First-principles data

HSE run on Rb₃TaO₄ (Pnma) finished: computed E_g = 5.2 eV